Calculated properties

DFT (LDA) gives C3Si5 in Pm (remark: doubtful: it includes the strain energy of another functional's geometry) a formation energy of 0.27 eV per atom.
DFT-PBE gives α-PbO2-type F2Zn a formation energy of -2.34 eV per atom. Experiment gives F2Zn (P42/mnm) a formation enthalpy of -764.4 kJ/mol (298 K, fluorine bomb calorimetry).